DFT results

reaction Ir(acac)(CO)2* + H* → Ir(CO)2* + Hacac* on Ir(111), Hacac: acetylacetone (enol), acac: acetylacetonate by rev-vdW-DF2 (remark: the saddle is only one stage's, and another may be higher; DFT didn't follow the whole path; the saddle is mainly another motion than the bond's breaking) => d$_{TS}$(Ir-O), breaking bond 2.20 Å, r(O···H) of the newly forming bond in the transition structure 2.87 Å, magnitude of the TS imaginary frequency with the slab atoms held fixed 1104 cm⁻¹, net Bader charge on the adsorbate in the activated complex -0.04 e, zero-point energy contribution to the forward activation barrier -0.11 eV